Simulation summary

TlVO2(SO4)·3H2O (P2_1) was studied in r²SCAN, where its Tl RMS displacement per axis at 298 K equals 0.154 Å, its V RMS displacement per axis at 298 K equals 0.101 Å, its H RMS displacement per axis at 298 K equals 0.185 Å, its S RMS displacement per axis at 298 K equals 0.100 Å and its O RMS displacement per axis at 298 K equals 0.135 Å.

Within r²SCAN, ordered Mg0.5Cd0.5O (Cm) is found to have a Mg RMS displacement per axis at 298 K of 0.086 Å, a Cd RMS displacement per axis at 298 K of 0.100 Å and an O RMS displacement per axis at 298 K of 0.093 Å.